Calculated properties

Formula; Symmetry; Case; Theory; Result
FeLa; P63/mmc; -; PBEsol+DMFT; "largest persistent d-electron local moment in the paramagnet 0.927 μ_B; max. instantaneous d moment 1.984 μ_B"
VBaS3; -; (110)-oriented film, about 11 Å thick, with Te for the outermost S; PBEsol+DMFT; "largest persistent d-electron local moment in the paramagnet 0.791 μ_B; max. instantaneous d moment 1.898 μ_B; quasiparticle mass enhancement 1.704"
CoZn8; P-62m; -; PBEsol+DMFT; "largest persistent d-electron local moment in the paramagnet 0.479 μ_B; max. instantaneous d moment 1.356 μ_B; quasiparticle mass enhancement 1.585"
C15 Cr2Nb; -; point defect Ag_Nb, 1 in 8; PBEsol+DMFT; "largest persistent d-electron local moment in the paramagnet 0.242 μ_B; max. instantaneous d moment 2.021 μ_B"
Co2Ge3O8; C2/m; (100) slab, 9.5 Å film; PBEsol+DMFT; "largest persistent d-electron local moment in the paramagnet 2.912 μ_B; max. instantaneous d moment 2.929 μ_B"
Ca2Ir4NiP3; P-4m2; Mn substituting for Ir (site 3 of 3), 1 in 12; PBEsol+DMFT; "largest persistent d-electron local moment in the paramagnet 2.759 μ_B; max. instantaneous d moment 3.087 μ_B"
Ni2Co3Fe2; C2/m; -; PBEsol+DMFT; "largest persistent d-electron local moment in the paramagnet 2.192 μ_B; max. instantaneous d moment 2.569 μ_B"
ZnPd6Nb; P4/mmm; neutral point defect v_Nb, 32-atom cell; PBEsol+DMFT; "largest persistent d-electron local moment in the paramagnet 0.072 μ_B; max. instantaneous d moment 1.747 μ_B"
W3VN4; Pmm2; -; PBEsol+DMFT; "largest persistent d-electron local moment in the paramagnet 0.240 μ_B; max. instantaneous d moment 1.759 μ_B"
HfVO4; P21/c; (001) surface, 14.6 Å film; PBEsol+DMFT; "largest persistent d-electron local moment in the paramagnet 1.953 μ_B; max. instantaneous d moment 2.187 μ_B"
Ni3Si; P63/mmc; point defect Al_Ni, 1 in 18; PBEsol+DMFT; "largest persistent d-electron local moment in the paramagnet 0.068 μ_B; max. instantaneous d moment 0.997 μ_B"
Ir4Pt2AlCo5; I4/mmm; -; PBEsol+DMFT; "largest persistent d-electron local moment in the paramagnet 0.736 μ_B; max. instantaneous d moment 1.625 μ_B; quasiparticle mass enhancement 1.734"